Computed values

According to PBEsol ΔSCF on r2SCAN+rVV10 geometries, a C atom (bonded to 3 H and C; 4.2 Å above the adsorbate-free surface's top heavy atom) of intact adsorbed ZnEt2 on clean (110) surface of tungsten (at a coverage of 0.88/nm²) (remark: not checked against measurements; at best metastable, as a reacted form is lower; a charge-transfer final state, so the main line may lie higher) has a core-level C 1s binding-energy shift (relative to C bonded to 3 H and C in gaseous ZnEt2, after adding the adsorbate-free surface's work function) of -1.17 eV.

At the r2SCAN ΔSCF on r2SCAN+rVV10 geometries level, a C atom (in C2H7O2Si; bonded to 3 H and O) of the adsorbed product of the step O-SiMe(OMe)2* + H2O → O-SiMe(OH)(OMe)* + MeOH (earlier: SiMe(OMe)3 binds at O-H and loses OMe as MeOH) on amorphous SiO2 with 4.1 OH per nm² (coverage 0.69 per nm²) (remark: not checked against measurements; one small patch, and a learned potential made the glass; the surface is metastable, as it has a lower form; the product may have lower forms) shows a core-level C 1s binding-energy shift (relative to C bonded to 3 H and O in gaseous SiMe(OMe)3) of 0.04 eV, an initial-state part of the C 1s shift (relative to C bonded to 3 H and O in gaseous SiMe(OMe)3) of 0.75 eV and a final-state (screening) part of the C 1s shift (relative to C bonded to 3 H and O in gaseous SiMe(OMe)3) of -0.71 eV.

According to RPBE ΔSCF on r2SCAN+rVV10 geometries, a C atom (bonded to 3 H and Si) of intact adsorbed SiMeCl3 on clean (0001) surface of ruthenium (at a coverage of 0.99/nm²) (remark: not checked against measurements; at best metastable, as a reacted form is lower) has a core-level C 1s binding-energy shift (relative to C bonded to 3 H and Si in gaseous SiMeCl3, after adding the adsorbate-free surface's work function) of -1.22 eV.

At the r2SCAN ΔSCF on r2SCAN+rVV10 geometries level, a C atom (bonded to 3 H and C; one of 4 alike) of intact adsorbed SiH3(NiPr2) on (-111)-oriented monoclinic ZrO2 after surface hydroxylation (4.5 × 10¹⁴ OH/cm² in bridging sites) (at a coverage of 0.75/nm²) (remark: not checked against measurements; a bond of the surface opens) shows a core-level C 1s binding-energy shift (relative to C bonded to 3 H and C in gaseous SiH3(NiPr2)) of -1.30 eV, an initial-state part of the C 1s shift (relative to C bonded to 3 H and C in gaseous SiH3(NiPr2)) of -0.26 eV and a final-state (screening) part of the C 1s shift (relative to C bonded to 3 H and C in gaseous SiH3(NiPr2)) of -1.04 eV.

At the HSE06 ΔSCF on r2SCAN+rVV10 geometries level, a C atom (in C9H24HfN3; bonded to 3 H and N; 2.5 Å above the adsorbate-free surface's top heavy atom) of the adsorbed product of the step O-H* + Hf(NEtMe)4 → O-Hf(NEtMe)3* + HNEtMe on hydroxylated wurtzite ZnO(10-10), with 3.0 terminal OH, 3.0 bridging OH and 3.0 H2O per nm² (coverage 0.75 per nm²) (remark: not checked against measurements; the product may have lower forms) shows a core-level C 1s binding-energy shift (relative to C bonded to 3 H and N in gaseous Hf(NEtMe)4, a mean over 4 such atoms) of -0.56 eV.

According to r2SCAN ΔSCF on r2SCAN+rVV10 geometries, a C atom (in C2H5; bonded to 3 H and C) of the adsorbed product of the step Ge-H* + ZnEt2 → Ge-Et* + ZnHEt on Ge(100)-(2×1):H with H–Ge–Ge–H dimers (at a coverage of 0.78/nm²) (remark: not checked against measurements; the product may have lower forms) has a core-level C 1s binding-energy shift (relative to C bonded to 3 H and C in gaseous ZnEt2) of -1.05 eV, an initial-state part of the C 1s shift (relative to C bonded to 3 H and C in gaseous ZnEt2) of 0.63 eV and a final-state (screening) part of the C 1s shift (relative to C bonded to 3 H and C in gaseous ZnEt2) of -1.68 eV.

According to PBEsol ΔSCF on r2SCAN+rVV10 geometries, a C atom (in C4H11NSi; bonded to 2 H and Si, and to Si of the surface) of reacted SiMe3(NMe2) (split into C4H11NSi (on N and Si), H (on N) and CH3 (on Si)) on bare β-Si3N4(0001) (coverage 0.67 per nm²) (remark: not checked against measurements; the surface is metastable, as it has a lower form; other products may be lower) has a core-level C 1s binding-energy shift (relative to C bonded to 3 H and Si in gaseous SiMe3(NMe2)) of -0.05 eV.

According to PBEsol ΔSCF on r2SCAN+rVV10 geometries, a C atom (bonded to H, 2 C and Hf; one of 5 alike) of intact adsorbed HfCp(NMe2)3 on clean NiAl(110) surface (at a coverage of 1.08/nm²) (remark: not checked against measurements; the hole is probably overscreened in this small cell; a charge-transfer final state, so the main line may lie higher) has a core-level C 1s binding-energy shift (relative to C bonded to H, 2 C and Hf in gaseous HfCp(NMe2)3, after adding the adsorbate-free surface's work function) of 0.28 eV.

According to r2SCAN ΔSCF on r2SCAN+rVV10 geometries, a C atom (bonded to H and 2 C) of intact adsorbed hexafluoroacetylacetone (enol) on aminated (001)-oriented monoclinic HfO2 with surface densities of 3.8 nm⁻² for bridging NH2 and 3.8 nm⁻² for bridging OH (at a coverage of 0.95/nm²) (remark: not checked against measurements; the surface is metastable, as it has a lower form; at best metastable, as a reacted form is lower; a bond of the surface opens) has a core-level C 1s binding-energy shift (relative to C bonded to H and 2 C in gaseous Hhfac) of -2.78 eV, an initial-state part of the C 1s shift (relative to C bonded to H and 2 C in gaseous Hhfac) of -1.61 eV and a final-state (screening) part of the C 1s shift (relative to C bonded to H and 2 C in gaseous Hhfac) of -1.17 eV.

According to HSE06 ΔSCF on r2SCAN+rVV10 geometries, a C atom (in C4H10AlO; bonded to H, O and 2 C) of reacted AlMe2(OiPr) (split into C4H10AlO (on Ge and Si) and CH3 (on Si)) on clean, dimerized Si0.5Ge0.5(100) with p(2x2) dimer buckling (at a coverage of 0.82/nm²) (remark: not checked against measurements; one random arrangement of the alloy; other products may be lower; less sure, as electrons probably drifted into a level that the hole pulls down) has a core-level C 1s binding-energy shift (relative to C bonded to H, O and 2 C in gaseous AlMe2(OiPr)) of 0.30 eV.

According to r2SCAN ΔSCF on r2SCAN+rVV10 geometries, a C atom (in C8H24N4Ta; bonded to 3 H and N; C-N 1.46 Å; one of 2 alike) of reacted Ta(NMe2)5 (split into C8H24N4Ta (on Al and N) and C2H6N (on Al)) on bare AlN(10-10) (coverage 0.59 per nm²) (remark: not checked against measurements; other products may be lower) has a core-level C 1s binding-energy shift (relative to C bonded to 3 H and N in gaseous Ta(NMe2)5) of 1.45 eV, an initial-state part of the C 1s shift (relative to C bonded to 3 H and N in gaseous Ta(NMe2)5) of 2.36 eV and a final-state (screening) part of the C 1s shift (relative to C bonded to 3 H and N in gaseous Ta(NMe2)5) of -0.91 eV.

According to HSE06 ΔSCF on r2SCAN+rVV10 geometries, a C atom (in C2H5Zn; bonded to 3 H and C) of reacted ZnEt2 (split into C2H5Zn (on C and Si) and C2H5 (on Si)) on bare 4H-SiC(11-20) (coverage 0.93 per nm²) (remark: not checked against measurements; other products may be lower) has a core-level C 1s binding-energy shift (relative to C bonded to 3 H and C in gaseous ZnEt2) of -0.13 eV.

At the PBEsol ΔSCF on r2SCAN+rVV10 geometries level, a C atom (bonded to 3 H and N; one of 4 alike) of intact adsorbed Zr(NEtMe)4 on clean α-Al2O3(0001) surface (at a coverage of 0.73/nm²) (remark: not checked against measurements) shows a core-level C 1s binding-energy shift (relative to C bonded to 3 H and N in gaseous Zr(NEtMe)4, a mean over 4 such atoms) of -0.28 eV.

According to PBEsol ΔSCF on r2SCAN+rVV10 geometries, a C atom (in C4H12HfN2; bonded to 3 H and N; one of 4 alike) of the adsorbed product of the step O-H* + O-Hf(NMe2)3* → (O)2Hf(NMe2)2* + HNMe2 (earlier: Hf(NMe2)4 binds at O-H and loses NMe2 as HNMe2) on amorphous Ta2O5 with 4.7 OH groups/nm² (at a coverage of 0.79/nm²) (remark: not checked against measurements; one small patch, and a learned potential made the glass; the surface is metastable, as it has a lower form; the product may have lower forms) has a core-level C 1s binding-energy shift (relative to C bonded to 3 H and N in gaseous Hf(NMe2)4, a mean over 8 such atoms) of -0.42 eV.

According to r2SCAN ΔSCF on r2SCAN+rVV10 geometries, a C atom (in C6H18N3O3Ti; bonded to 3 H and N; one of 5 alike) of the adsorbed product of the step O-Ti(NMe2)3* + O3 → O-Ti(NMe2)2(NMeCH2-OOOH)* (earlier: Ti(NMe2)4 binds at O-H and loses NMe2 as HNMe2) on hydroxylated anatase TiO2(001) slab with 4.7 terminally bound OH per nm² of surface (at a coverage of 0.78/nm²) (remark: not checked against measurements; the real surface's full reconstruction is left out; the product may have lower forms) has a core-level C 1s binding-energy shift (relative to C bonded to 3 H and N in gaseous Ti(NMe2)4, a mean over 8 such atoms) of 0.14 eV, an initial-state part of the C 1s shift (relative to C bonded to 3 H and N in gaseous Ti(NMe2)4, a mean over 8 such atoms) of 0.92 eV and a final-state (screening) part of the C 1s shift (relative to C bonded to 3 H and N in gaseous Ti(NMe2)4, a mean over 8 such atoms) of -0.78 eV.

At the r2SCAN ΔSCF on r2SCAN+rVV10 geometries level, a C atom (in C6H19AlN3; bonded to 3 H and N; C-N 1.45 Å; one of 4 alike) of reacted Al(NMe2)3 (turned into C6H19AlN3 (with H from the slab, on O)) on Si(100)-(2×1), with one OH and one H on each dimer, and every OH on the same side of the row (coverage 0.85 per nm²) (remark: not checked against measurements; the surface is metastable, as it has a lower form; other products may be lower) shows a core-level C 1s binding-energy shift (relative to C bonded to 3 H and N in gaseous Al(NMe2)3) of -0.81 eV, an initial-state part of the C 1s shift (relative to C bonded to 3 H and N in gaseous Al(NMe2)3) of 0.31 eV and a final-state (screening) part of the C 1s shift (relative to C bonded to 3 H and N in gaseous Al(NMe2)3) of -1.12 eV.